GaN, Au-for-Ga substitution (Au_{Ga}), doped with 25% gold
functional: SCAN
remark: doubtful
net spin moment of the cell: 0.140 μB
largest spin moment on one atom: 0.055 μB